Simulation summary

GaLu2InO6 (R3) was studied in PBE0 (remark: doubtful: it includes the strain energy of another functional's geometry), where its mixing energy relative to GaIn3O6 and GaLu3O6 in the R3 structure equals -5.851 meV/atom.

Within DFT-PBEsol, GaLuIn2O6 (R3) is found to have a mixing energy relative to GaIn3O6 and GaLu3O6 in the R3 structure of 5.768 meV/atom.